Relaxed structures from a DFT study of SiIN(C(CH3)(NCH3))(CH3) adsorbed on Co/Si-terminated CoSi2(110)

They can include metastable forms and reference structures, such as a clean host or a free molecule. Learned potentials proposed many of the starting structures, and made any amorphous part.

A slab (C4Co30H9IN2Si61), relaxed in rev-vdW-DF2 with the first 54 atoms held:
107
Lattice="11.3475 0 0 -3.7825 10.6985 0 0 0 25" pbc="T T F"
Co 0 0 6
Si 6.935 0.446 6
Si 9.456 1.337 6
Co 5.043 1.783 6
Si 0.63 2.229 6
Si 3.152 3.12 6
Co -1.261 3.566 6
Si 5.674 4.012 6
Si 8.195 4.904 6
Co 3.783 5.349 6
Si -0.63 5.795 6
Si 1.891 6.687 6
Co -2.522 7.132 6
Si 4.413 7.578 6
Si 6.935 8.47 6
Co 2.522 8.915 6
Si -1.891 9.361 6
Si 0.63 10.253 6
Si 1.261 0.446 7.891
Co 8.195 0.892 7.891
Si 3.783 1.337 7.891
Si 6.304 2.229 7.891
Co 1.891 2.675 7.891
Si 8.826 3.12 7.891
Si 0 4.012 7.891
Co 6.935 4.458 7.891
Si 2.522 4.904 7.891
Si 5.043 5.795 7.891
Co 0.63 6.241 7.891
Si 7.565 6.687 7.891
Si -1.261 7.578 7.891
Co 5.674 8.024 7.891
Si 1.261 8.47 7.891
Si 3.782 9.361 7.891
Co -0.63 9.807 7.891
Si 6.304 10.253 7.891
Co 0 0 9.783
Si 6.935 0.446 9.783
Si 9.456 1.337 9.783
Co 5.043 1.783 9.783
Si 0.63 2.229 9.783
Si 3.152 3.12 9.783
Co -1.261 3.566 9.783
Si 5.674 4.012 9.783
Si 8.195 4.904 9.783
Co 3.783 5.349 9.783
Si -0.63 5.795 9.783
Si 1.891 6.687 9.783
Co -2.522 7.132 9.783
Si 4.413 7.578 9.783
Si 6.935 8.47 9.783
Co 2.522 8.915 9.783
Si -1.891 9.361 9.783
Si 0.63 10.253 9.783
Co 8.16 0.886 11.61
Co 1.905 2.696 11.585
Co 0.619 6.227 11.634
Co 5.707 8.03 11.635
Si 1.24 0.484 11.71
Si 3.776 1.333 11.702
Si 6.299 2.239 11.671
Si 8.834 3.093 11.689
Si -0.01 3.992 11.698
Co 6.958 4.468 11.652
Si 2.552 4.905 11.685
Si 5.049 5.799 11.686
Si 7.568 6.696 11.671
Si -1.263 7.563 11.705
Si 1.249 8.458 11.705
Si 3.793 9.346 11.672
Si 6.264 10.267 11.661
Co -0.662 9.797 11.822
Co 11.133 0.231 13.503
Co 5.065 1.827 13.503
Si 3.143 3.115 13.533
Si 5.697 4.036 13.531
Si 8.27 4.843 13.543
Si 1.848 6.571 13.518
Co 8.783 7.11 13.516
Si 4.486 7.575 13.548
Si 6.889 0.41 13.568
Si 0.807 2.326 13.56
Co 10.113 3.399 13.576
Co 3.815 5.354 13.565
Si -0.649 5.726 13.555
Si 6.91 8.574 13.579
Co 2.573 8.858 13.556
Si -2.087 9.465 13.598
Si 9.124 1.311 13.683
Si 0.699 10.236 13.673
N -1.571 9.911 15.217
Si 1.839 8.164 15.464
C -0.144 9.981 15.491
H -3.539 10.147 15.913
H 3.618 1.413 16
N 0.363 8.728 16.109
C -2.512 10.413 16.22
H 1.312 0.814 16.311
C 4.022 0.466 16.39
H 5.118 0.552 16.439
H -1.426 7.843 16.787
I 2.998 6.768 17.179
C -0.429 8.118 17.169
H -2.335 9.973 17.213
H 3.651 0.327 17.419
H 0.067 7.203 17.515
H -0.547 8.792 18.035

A slab (C4Co30H9IN2Si61), relaxed in rev-vdW-DF2 with the first 54 atoms held:
107
Lattice="11.3475 0 0 -3.7825 10.6985 0 0 0 25" pbc="T T F"
Co 0 0 6
Si 6.935 0.446 6
Si 9.456 1.337 6
Co 5.043 1.783 6
Si 0.63 2.229 6
Si 3.152 3.12 6
Co -1.261 3.566 6
Si 5.674 4.012 6
Si 8.195 4.904 6
Co 3.783 5.349 6
Si -0.63 5.795 6
Si 1.891 6.687 6
Co -2.522 7.132 6
Si 4.413 7.578 6
Si 6.935 8.47 6
Co 2.522 8.915 6
Si -1.891 9.361 6
Si 0.63 10.253 6
Si 1.261 0.446 7.891
Co 8.195 0.892 7.891
Si 3.783 1.337 7.891
Si 6.304 2.229 7.891
Co 1.891 2.675 7.891
Si 8.826 3.12 7.891
Si 0 4.012 7.891
Co 6.935 4.458 7.891
Si 2.522 4.904 7.891
Si 5.043 5.795 7.891
Co 0.63 6.241 7.891
Si 7.565 6.687 7.891
Si -1.261 7.578 7.891
Co 5.674 8.024 7.891
Si 1.261 8.47 7.891
Si 3.782 9.361 7.891
Co -0.63 9.807 7.891
Si 6.304 10.253 7.891
Co 0 0 9.783
Si 6.935 0.446 9.783
Si 9.456 1.337 9.783
Co 5.043 1.783 9.783
Si 0.63 2.229 9.783
Si 3.152 3.12 9.783
Co -1.261 3.566 9.783
Si 5.674 4.012 9.783
Si 8.195 4.904 9.783
Co 3.783 5.349 9.783
Si -0.63 5.795 9.783
Si 1.891 6.687 9.783
Co -2.522 7.132 9.783
Si 4.413 7.578 9.783
Si 6.935 8.47 9.783
Co 2.522 8.915 9.783
Si -1.891 9.361 9.783
Si 0.63 10.253 9.783
Co 1.902 2.664 11.633
Co 0.607 6.234 11.611
Co 5.696 8.025 11.623
Co -0.624 9.807 11.625
Si 1.269 0.44 11.701
Si 3.797 1.331 11.69
Si 6.29 2.249 11.696
Si 8.831 3.123 11.691
Si 0.014 4.003 11.68
Co 6.931 4.462 11.67
Si 2.511 4.898 11.671
Si 5.031 5.806 11.658
Si 7.589 6.697 11.694
Si -1.273 7.585 11.698
Si 1.247 8.454 11.657
Si 3.78 9.345 11.691
Si 6.32 10.242 11.703
Co 8.159 0.877 11.813
Si 9.627 1.383 13.429
Si 3.192 3.092 13.541
Co -1.208 3.59 13.549
Si 8.253 4.931 13.48
Co 3.747 5.348 13.517
Si 1.838 6.617 13.542
Si 4.41 7.545 13.463
Si 6.922 8.457 13.527
Co 2.488 8.816 13.497
Co 5.089 1.704 13.579
Si 0.714 2.246 13.58
Si 5.692 4.153 13.585
Si -0.591 5.829 13.556
Co -2.507 7.158 13.579
Si -1.798 9.38 13.569
Si 0.634 10.2 13.575
Co -3.728 10.678 13.578
Si 6.891 0.328 13.805
Si 5.9 2.65 15.358
N 7.628 0.242 15.568
H 3.238 8.959 15.828
H 5.004 9.157 15.883
N 7.552 2.497 16.11
C 8.119 1.291 16.249
C 4.047 9.621 16.177
H 9.153 3.857 16.414
H 7.522 4.54 16.57
C 8.137 3.66 16.792
H 9.8 0.18 17.011
H 9.99 1.945 17.052
C 9.275 1.123 17.191
H 3.983 9.688 17.273
I 4.572 3.3 17.394
H 8.16 3.512 17.882
H 8.934 1.156 18.239

A slab (C4Co30H9IN2Si61), relaxed in rev-vdW-DF2 with the first 54 atoms held:
107
Lattice="11.3475 0 0 -3.7825 10.6985 0 0 0 25" pbc="T T F"
Co 0 0 6
Si 6.935 0.446 6
Si 9.456 1.337 6
Co 5.043 1.783 6
Si 0.63 2.229 6
Si 3.152 3.12 6
Co -1.261 3.566 6
Si 5.674 4.012 6
Si 8.195 4.904 6
Co 3.783 5.349 6
Si -0.63 5.795 6
Si 1.891 6.687 6
Co -2.522 7.132 6
Si 4.413 7.578 6
Si 6.935 8.47 6
Co 2.522 8.915 6
Si -1.891 9.361 6
Si 0.63 10.253 6
Si 1.261 0.446 7.891
Co 8.195 0.892 7.891
Si 3.783 1.337 7.891
Si 6.304 2.229 7.891
Co 1.891 2.675 7.891
Si 8.826 3.12 7.891
Si 0 4.012 7.891
Co 6.935 4.458 7.891
Si 2.522 4.904 7.891
Si 5.043 5.795 7.891
Co 0.63 6.241 7.891
Si 7.565 6.687 7.891
Si -1.261 7.578 7.891
Co 5.674 8.024 7.891
Si 1.261 8.47 7.891
Si 3.782 9.361 7.891
Co -0.63 9.807 7.891
Si 6.304 10.253 7.891
Co 0 0 9.783
Si 6.935 0.446 9.783
Si 9.456 1.337 9.783
Co 5.043 1.783 9.783
Si 0.63 2.229 9.783
Si 3.152 3.12 9.783
Co -1.261 3.566 9.783
Si 5.674 4.012 9.783
Si 8.195 4.904 9.783
Co 3.783 5.349 9.783
Si -0.63 5.795 9.783
Si 1.891 6.687 9.783
Co -2.522 7.132 9.783
Si 4.413 7.578 9.783
Si 6.935 8.47 9.783
Co 2.522 8.915 9.783
Si -1.891 9.361 9.783
Si 0.63 10.253 9.783
Co 1.866 2.687 11.618
Co 6.907 4.446 11.596
Co 0.668 6.24 11.605
Si 1.234 8.474 11.638
Co -0.672 9.805 11.64
Si 1.264 0.466 11.653
Co 8.221 0.912 11.699
Si 3.762 1.342 11.678
Si 6.271 2.228 11.683
Si 8.823 3.165 11.699
Si -0.006 4.04 11.693
Si 2.537 4.899 11.688
Si 5.047 5.803 11.697
Si 7.59 6.648 11.714
Si -1.225 7.556 11.663
Si 3.797 9.356 11.698
Si 6.321 10.254 11.704
Co 5.706 8.029 11.819
Si 6.791 0.429 13.412
Co 0.088 0.05 13.5
Si 9.603 1.467 13.473
Co -2.328 6.909 13.517
Co 2.411 8.925 13.474
Co 4.974 1.796 13.556
Si 0.633 2.334 13.596
Si 3.067 3.093 13.557
Co -1.279 3.753 13.569
Si 5.723 3.986 13.552
Si 8.021 4.812 13.598
Co 3.801 5.298 13.562
Si 1.94 6.674 13.581
Si 7.111 8.399 13.586
Si -1.875 9.233 13.569
Si 0.553 10.271 13.554
Si -0.31 5.852 13.678
Si 4.332 7.593 13.652
N 6.551 8.07 15.214
H 4.798 10.11 15.35
C 5.111 7.978 15.481
Si 4.358 5.397 15.603
H -2.849 8.095 16.003
C 4.583 9.296 16.055
H 3.495 9.256 16.223
C 7.464 7.945 16.348
N 4.795 6.851 16.398
H 7.406 6.937 16.791
H 5.076 9.55 17.008
H 7.255 8.697 17.128
I 4.408 3.542 17.272
C 4.731 7.101 17.84
H 3.87 7.738 18.096
H 5.644 7.584 18.215
H 4.615 6.145 18.363

A slab (C4Co30H9IN2Si61), relaxed in rev-vdW-DF2 with the first 54 atoms held:
107
Lattice="11.3475 0 0 -3.7825 10.6985 0 0 0 25" pbc="T T F"
Co 0 0 6
Si 6.935 0.446 6
Si 9.456 1.337 6
Co 5.043 1.783 6
Si 0.63 2.229 6
Si 3.152 3.12 6
Co -1.261 3.566 6
Si 5.674 4.012 6
Si 8.195 4.904 6
Co 3.783 5.349 6
Si -0.63 5.795 6
Si 1.891 6.687 6
Co -2.522 7.132 6
Si 4.413 7.578 6
Si 6.935 8.47 6
Co 2.522 8.915 6
Si -1.891 9.361 6
Si 0.63 10.253 6
Si 1.261 0.446 7.891
Co 8.195 0.892 7.891
Si 3.783 1.337 7.891
Si 6.304 2.229 7.891
Co 1.891 2.675 7.891
Si 8.826 3.12 7.891
Si 0 4.012 7.891
Co 6.935 4.458 7.891
Si 2.522 4.904 7.891
Si 5.043 5.795 7.891
Co 0.63 6.241 7.891
Si 7.565 6.687 7.891
Si -1.261 7.578 7.891
Co 5.674 8.024 7.891
Si 1.261 8.47 7.891
Si 3.782 9.361 7.891
Co -0.63 9.807 7.891
Si 6.304 10.253 7.891
Co 0 0 9.783
Si 6.935 0.446 9.783
Si 9.456 1.337 9.783
Co 5.043 1.783 9.783
Si 0.63 2.229 9.783
Si 3.152 3.12 9.783
Co -1.261 3.566 9.783
Si 5.674 4.012 9.783
Si 8.195 4.904 9.783
Co 3.783 5.349 9.783
Si -0.63 5.795 9.783
Si 1.891 6.687 9.783
Co -2.522 7.132 9.783
Si 4.413 7.578 9.783
Si 6.935 8.47 9.783
Co 2.522 8.915 9.783
Si -1.891 9.361 9.783
Si 0.63 10.253 9.783
Co 6.924 4.466 11.62
Co 0.621 6.23 11.62
Co 5.685 8.023 11.611
Si 1.236 8.443 11.625
Si 1.268 0.445 11.676
Si 3.809 1.334 11.698
Si 6.299 2.254 11.688
Co 1.903 2.665 11.682
Si 8.825 3.126 11.71
Si 0.014 4.009 11.664
Si 2.529 4.904 11.686
Si 5.025 5.805 11.675
Si 7.581 6.7 11.698
Si -1.275 7.573 11.694
Si 3.779 9.336 11.69
Co -0.62 9.812 11.656
Si 6.303 10.252 11.719
Co 8.18 0.893 11.78
Si 0.585 2.225 13.54
Si 3.231 3.107 13.523
Co -1.213 3.681 13.518
Si 8.167 4.93 13.493
Si 4.444 7.564 13.506
Si 6.887 8.449 13.545
Co 2.422 8.75 13.466
Si -1.865 9.352 13.534
Si 0.67 10.25 13.546
Co -3.721 10.674 13.529
Si 6.915 0.256 13.578
Si 9.52 1.42 13.599
Co 5.126 1.759 13.617
Si 5.733 4.109 13.552
Co 3.78 5.335 13.557
Si -0.592 5.877 13.57
Si 1.84 6.554 13.583
Co -2.514 7.148 13.584
N 7.748 0.089 15.121
C 8.665 1.164 15.428
Si 6.244 2.533 15.37
N 7.894 2.32 15.901
H 9.508 3.687 15.938
H 2.579 9.406 15.886
H 6.423 10.508 16.08
C 3.446 9.994 16.234
C 9.751 0.753 16.422
H 10.551 1.502 16.491
C 8.643 3.375 16.569
H 4.2 9.279 16.603
H 8.014 4.262 16.716
H 3.112 10.631 17.073
I 5.062 3.539 17.337
H 9.332 0.598 17.431
H 9.031 3.049 17.547

A slab (C4Co30H9IN2Si61), relaxed in rev-vdW-DF2 with the first 54 atoms held:
107
Lattice="11.3475 0 0 -3.7825 10.6985 0 0 0 25" pbc="T T F"
Co 0 0 6
Si 6.935 0.446 6
Si 9.456 1.337 6
Co 5.043 1.783 6
Si 0.63 2.229 6
Si 3.152 3.12 6
Co -1.261 3.566 6
Si 5.674 4.012 6
Si 8.195 4.904 6
Co 3.783 5.349 6
Si -0.63 5.795 6
Si 1.891 6.687 6
Co -2.522 7.132 6
Si 4.413 7.578 6
Si 6.935 8.47 6
Co 2.522 8.915 6
Si -1.891 9.361 6
Si 0.63 10.253 6
Si 1.261 0.446 7.891
Co 8.195 0.892 7.891
Si 3.783 1.337 7.891
Si 6.304 2.229 7.891
Co 1.891 2.675 7.891
Si 8.826 3.12 7.891
Si 0 4.012 7.891
Co 6.935 4.458 7.891
Si 2.522 4.904 7.891
Si 5.043 5.795 7.891
Co 0.63 6.241 7.891
Si 7.565 6.687 7.891
Si -1.261 7.578 7.891
Co 5.674 8.024 7.891
Si 1.261 8.47 7.891
Si 3.782 9.361 7.891
Co -0.63 9.807 7.891
Si 6.304 10.253 7.891
Co 0 0 9.783
Si 6.935 0.446 9.783
Si 9.456 1.337 9.783
Co 5.043 1.783 9.783
Si 0.63 2.229 9.783
Si 3.152 3.12 9.783
Co -1.261 3.566 9.783
Si 5.674 4.012 9.783
Si 8.195 4.904 9.783
Co 3.783 5.349 9.783
Si -0.63 5.795 9.783
Si 1.891 6.687 9.783
Co -2.522 7.132 9.783
Si 4.413 7.578 9.783
Si 6.935 8.47 9.783
Co 2.522 8.915 9.783
Si -1.891 9.361 9.783
Si 0.63 10.253 9.783
Co 1.92 2.659 11.594
Co 0.634 6.245 11.604
Co -0.63 9.821 11.608
Si 1.258 0.449 11.694
Co 8.188 0.911 11.674
Si 3.83 1.321 11.735
Si 6.264 2.217 11.73
Si 8.855 3.128 11.695
Si 0.039 4.012 11.675
Si 2.52 4.903 11.668
Si 5.02 5.81 11.668
Si 7.576 6.7 11.692
Si -1.249 7.592 11.686
Co 5.66 8.022 11.698
Si 1.259 8.478 11.675
Si 3.765 9.359 11.668
Si 6.316 10.258 11.692
Co 6.895 4.434 11.823
Si 6.891 0.373 13.445
Si 8.383 4.99 13.421
Si 9.552 1.363 13.472
Si 3.075 3.043 13.489
Co -1.167 3.587 13.534
Si 4.302 7.549 13.5
Si 7.004 8.498 13.497
Co 2.484 8.92 13.549
Co 0.031 0.013 13.563
Si 0.748 2.249 13.61
Si 5.562 4.029 13.605
Co 3.742 5.31 13.593
Si -0.517 5.846 13.607
Si 1.818 6.698 13.568
Co -2.472 7.177 13.56
Si -1.809 9.412 13.58
Si 0.539 10.218 13.556
Co 5.016 1.736 13.788
N 5.861 2.975 15.133
H 7.96 3.243 15.163
Si 3.502 4.889 15.638
C 4.76 2.412 15.826
C 7.161 2.887 15.822
H 7.409 1.858 16.113
H 5.814 0.57 16.282
N 3.792 3.297 16.357
H 2.23 1.872 16.537
C 5.036 1.21 16.711
H 7.126 3.529 16.72
H 4.136 0.592 16.808
C 2.706 2.673 17.131
H 1.942 3.424 17.357
I 2.648 6.27 17.531
H 5.347 1.531 17.724
H 3.075 2.261 18.081
